Calculated properties

HSE06 predicts that In2Ga4N4SbAs (space group C2) (remark: doubtful: the cell and its end members may not have kept one structure) has a ΔH_mix relative to InGa2N2As (Imm2) and InGa2N2Sb (Imm2) of 19.29 meV atom⁻¹.